tetragonal Ag2MgGeSe4(100) surface (I-4), film 8.9 angstroms in thickness by LDA => ionization potential 5.87 eV
CaLa2ZrO6 (P21/c), (010) surface, 12.0 Å film by LDA => ionization potential 5.66 eV